{"formula": "the reaction H2* + Cl* → HCl* + H* on Si-terminated tetragonal MoSi2(112) precovered with 8.1 Cl per nm²", "case": "1.24 nm² cell", "xc": "rev-vdW-DF2", "remark": "the layer has a lower arrangement that the search missed; the surface itself rearranges; the layer rearranges into a lower form than its reference; may include a further rebuilding of the surface", "H···H distance in the TS, breaking bond [Å]": 1.03, "hydrogen-chlorine distance in the activated complex (bond being formed) [Å]": 1.61, "modulus of the imaginary harmonic frequency of the transition structure on a rigid slab [1/cm]": 935, "net atomic Bader charges summed over the adsorbate in the transition state [e]": -0.67, "ΔZPE‡ (forward) [eV]": 0.02}
{"formula": "reaction H2* → 2 H* on Si-terminated C54-TiSi2(111) precovered with 17.6 H per nm²", "case": "1.36 nm² surface supercell", "xc": "rev-vdW-DF2", "remark": "the layer has a lower arrangement that the search missed; the barrier may be too high, as the path starts above the reactants' lowest state; the surface itself rearranges; the layer rearranges into a higher form than its reference, and a lower one may exist; the search may have missed a lower arrangement of the layer; may include a further rebuilding of the surface; DFT didn't follow the whole path", "H···H distance in the TS, breaking bond [Å]": 0.76, "modulus of the imaginary harmonic frequency of the transition structure on a rigid slab [1/cm]": 174, "net atomic Bader charges summed over the adsorbate in the transition state [e]": -0.02, "ΔZPE‡ (forward) [eV]": 0.02}